bare r-TiO2(110) (rutile phase), surface Ti atom (bonded to 5 O, and to N of the adsorbate; 0.7 Å below the adsorbate-free surface's top heavy atom) beside the adsorbed product of the step SiH3(NiPr2) → SiH3* + NiPr2*, coverage = 0.87/nm2; r2SCAN ΔSCF on r2SCAN+rVV10 geometries (remark: its lab check passed, but had no case like this; its calibration, in a metal, may not carry over; the product may have lower forms; less sure for a transition metal in a compound); Ti 2p3/2 core-level binding energy (CLBE, from the surface's pre-adsorption vacuum level, aligned to one measured peak): 463.13 eV
monoclinic HfO2 in P21/c, W on Hf's site next to a vacancy of Hf, net spin 1 μB at charge -1 and 0 μB at charge -2; DD-r2SCAN (remark: one charge is never the lowest (negative U); the host also self-traps holes; such barriers missed their lab check, and real ones can be far lower); Marcus-theory energy barrier to hole capture, initial charge -2: 0.03 eV
a-Si3N4 with F and NH after structural rearrangement, one impact of a neutral 25 eV Br atom, incident along the surface normal, aim point 0.1 Å from the topmost Si, trajectory 0.69 Å from F (0.6 Å above the top) and 0.10 Å from Si (0.8 Å below the top), T = 0 K, depth measured down from the topmost host atom (negative above); r2SCAN molecular dynamics (remark: one trajectory, not a mean; a learned potential made the glass); kinetic energy of the target slab 46.8 fs into the simulation: 8.93 eV; kinetic energy of the target slab 62.8 fs into the simulation: 11.01 eV; kinetic energy of the target slab 103.3 fs into the simulation: 6.03 eV; kinetic energy of the target slab 144.4 fs into the simulation: 9.21 eV; kinetic energy of the target slab 185.3 fs into the simulation: 8.15 eV; kinetic energy of the target slab 225.3 fs into the simulation: 7.02 eV
gaseous InCl2(iPr-amd), name: dichloro(N,N'-diisopropylacetamidinato)indium; B2GP-PLYP-D3(BJ)//ωB97X-D3(BJ) (remark: not checked against measurements); vertical IE: 8.32 eV; adiabatic ionization energy: 7.96 eV; adiabatic electron affinity (EA_a): 1.02 eV; VDE of the anion: 2.34 eV
clean Cu2O(111), surface O atom (bonded to H and 3 Cu; donating an H bond to O; 0.2 Å below the adsorbate-free surface's top heavy atom) beside reacted CF3COOH (split into C2F3O2 (on Cu) and H (on O)), coverage = 0.81/nm2; PBEsol ΔSCF on r2SCAN+rVV10 geometries (remark: its lab check passed, but had no case like this; another termination may be more stable; the surface is metastable, as it has a lower form; includes a rearrangement of the slab; other products may be lower); O 1s core-level binding energy (CLBE, from the surface's pre-adsorption vacuum level, aligned to one measured peak): 537.22 eV; ΔEB(O 1s) relative to the substrate line: 1.21 eV
amorphous mixed oxide of indium, gallium and zinc in the atomic proportions 1:1:2, Ga atom (neighbours O at 1.85, 1.85 and 1.85 Å; H at 1.62 Å; nearest metal In at 2.98 Å; 1.62 Å from the defect) at an O vacancy holding one H (charge +1; as H on metal; the missing O was bonded to 2 Ga and 1 Zn; nearest metals Ga at 1.7 Å, Zn at 2.1 Å, Ga at 2.4 Å, Zn at 3.5 Å and Zn at 3.6 Å); HSE06 ΔSCF on r2SCAN geometries (remark: not checked against measurements; a learned potential made the glass; without the cell's charged background, about 0.2 eV higher per unit of positive charge); ΔBE(Ga 2p) relative to the Ga mean in the defect-free film: 0.51 eV
oxygen vacancy with an added nitrogen atom near the interface of Al2O3 deposited on Al0.25Ga0.75N(0001), 0.8 Å into amorphous Al2O3 from interface 1 (Ga face, (0001), of Al0.25Ga0.75N); r²SCAN (remark: one site in one model; shallow levels aren't counted); thermodynamically stable charge state for EF at the Al0.25Ga0.75N valence band maximum: 2 e; stable charge q at the Al0.25Ga0.75N conduction-band edge Fermi level position: -1 e
wet-etch step in which aqueous HF2⁻ breaks the In-O bond of the In2O3 cluster model In(OH)F(H2O)-OIn(OH)2(H2O), 3 extra explicit H2O, [etchant] = 1 M, incoming ligand coordinates to the metal first; LC-ωPBE-D3(BJ)/SMD//B3LYP-D4 (remark: this method missed its lab check; includes the metal's uptake of water; the metal may hold too few waters; forms with a further bridge, which can be much lower, were left out); Gibbs free energy change at 25 °C from the separated reactants to transition state 1 (In-F bond-forming step): -34.2 kJ mol⁻¹; Gibbs free energy of the first intermediate (bond intact, new non-water ligand on the metal) relative to the separated reactants at 25 °C: -77.8 kJ mol⁻¹; Gibbs energy of the In–F bond-forming transition state (TS2) at 25 °C measured from the reactants at infinite separation: -35.1 kJ mol⁻¹; free energy of intermediate 2, with the bond unbroken and a new non-aqua ligand on the metal centre, relative to the isolated reactants at 25 °C: -79.3 kJ mol⁻¹; ΔG(separated reactants → In-O cleavage TS3) at 25 °C: -39.2 kJ mol⁻¹